{"formula": "isolated neutral P–Fe diatomic system", "case": "pair energy minus the sum of the isolated-atom energies, lowest state found", "xc": "scalar-relativistic MP2", "remark": "not checked against measurements", "interaction energy at a separation of 0.2 Å [eV]": 7478.6, "interaction energy at a separation of 0.25 Å [eV]": 4766.2, "interaction energy at a separation of 0.3 Å [eV]": 3114.8, "interaction energy at a separation of 0.35 Å [eV]": 2110.9, "interaction energy at a separation of 0.4 Å [eV]": 1480.2, "interaction energy at a separation of 0.45 Å [eV]": 1064.0}